First-principles data

Within r2SCAN meta-GGA, Ca3MoO6 (P2_1/c, No. 14) (remark: without LO-TO splitting) is found to have a highest Γ-point phonon frequency of 780 cm^-1.
Within r2SCAN+rVV10, GaS2 (P-1, No. 2) is found to have a net spin moment of 0.00 μ_B/atom.